BeZn3S2Se2(11-20) surface (space group R3m) (9.5 Å thick film) was studied in HSE06 hybrid DFT, where its calculated band gap equals 3.42 eV.
Within r2SCAN meta-GGA, Sn substituting for Mg (4-fold site) in Mg9Si5 (space group P63/m) (1 in 18) is found to have a lattice constant a of 7.196 Å, a lattice constant c of 12.31 Å, a mean distance from the doped site to its 4 nearest neighbours of 2.833 Å and a change in volume per atom of 1.274 %.
A gallium atom occupying a germanium lattice site in PdGeSe3 (space group C2/m) (1 of 6 replaced) was studied in HSE06 hybrid DFT, where its calculated widest gap near the Fermi level equals 1.416 eV and its calculated gap between filled and empty levels equals 0.000 eV.
A nitrogen atom occupying a sulfur lattice site (site 1 of 3) in HfSnS3Se (space group P-1) (1 of 12 replaced) was studied in rVV10 (remark: doubtful), where its calculated widest gap near the Fermi level equals 0.345 eV.
Within SevenNet-0 (machine-learned potential), LuSc3Ni2Ga2 (space group I4mm) is found to have a bulk modulus of 84 GPa.
GaAl5 (space group P-6m2) was studied in HSE06 hybrid DFT, where its density of states within about 0.4 eV of the Fermi level equals 0.331 states/eV per atom.
A neutral arsenic vacancy (next to 3 Al and 1 Ga) in GaAl3As3Sb (space group P3m1) (32 atoms per supercell, pure elements as reference) was studied in DFT-LDA (remark: doubtful: it includes the strain energy of another functional's geometry), where its formation energy equals 3.74 eV.
Within PET-OMAD-S (machine-learned potential), an antimony atom occupying an arsenic lattice site in Ta4InC2As (space group P-6m2) (1 of 4 replaced) is found to have a substitution energy of 1.54 eV.
Within HSE06 hybrid DFT, an oxygen atom occupying a phosphorus lattice site in CaCu4P2 (space group R-3m) (1 of 8 replaced) (remark: doubtful: it includes the strain energy of another functional's geometry) is found to have a substitution energy of -0.49 eV.
Within HSE06 hybrid DFT, a neutral Ti-on-Ta antisite in TiTaCo2 (space group P4/mmm) (32-atom cell) is found to have a density of states within about 0.4 eV of the Fermi level of 0.334 states/eV per atom.
Within GGA-PBEsol, Ge substituting for Nb (6-fold site) in Nb3B2 (space group P4/mbm) (1 in 18) is found to have a substitution energy of 3.42 eV.
A scandium atom occupying a zirconium lattice site in TiP-type zirconium monophosphide (doped with 25% scandium) was studied in rSCAN, where its density of states within about 0.4 eV of the Fermi level equals 0.341 states/eV per atom.
MgCd3Zn2Se6 (space group Cm) was studied in GGA-PBEsol, where its volume equals 25.9 Å³/atom.
Within PET-OMat-S (machine-learned potential), LaPd2GaGe (space group P4/nmm) is found to have an elastic constant C44 of 39.36 GPa, a Poisson's ratio (Hill average) of 0.398, a longitudinal speed of sound in a polycrystal of 3.966 km/s, a transverse speed of sound in a polycrystal of 1.634 km/s and an elastic Debye temperature of 203.3 K.
A tungsten atom occupying a molybdenum lattice site in D019 MoCo3 (space group P63/mmc) (1 of 6 replaced) was studied in GGA-PBEsol, where its lattice constant a equals 5.037 Å, its lattice constant c equals 4.031 Å, its mean distance from the doped site to its 12 nearest neighbours equals 2.518 Å and its change in volume per atom equals 0.124 %.
Within r2SCAN meta-GGA, InHBr(001) surface (space group C2/m) (8.9 Å thick film) is found to have an ionization potential of 5.66 eV.